Computed values

r2SCAN run on ordered ZnSe0.25S0.75 [P-43m, #215], Te(S), ordered alloy finished: shortest Te–Zn separation, defect charge +1 = 2.59 Å, off-center displacement of Te (charge state +1) = 0.03 Å